DFT results

Calculations on a two-dimensional (2D) nanosheet of WMoSe4 (+1.6% uniaxial strain along the shortest lattice vector) with HSE06@PBE yield a calculated band gap of 2.0 eV.